First-principles data

* otherwise H-covered Si(110), band of the bend of SiH bonded to three Si (4 modes per cell) at the reacting site before the step SiH3* → SiH* + H2(g) (at two bonded surface atoms (Si-SiH3 and Si-H)), 1.3 nm² cell: rev-vdW-DF2 (remark: not checked against measurements) infrared band strength per cell for out-of-plane polarisation 2.0 km/mol